HfZrS3Se (P3m1), Se-site Bi, 1 in 4 | rev-vdW-DF2 (remark: doubtful: it includes the strain energy of another functional's geometry) | energy of substitution 2.3 eV
AgLa (Pm-3m) | PW91 | DOS within ~0.4 eV of EF 1.115 states/eV per atom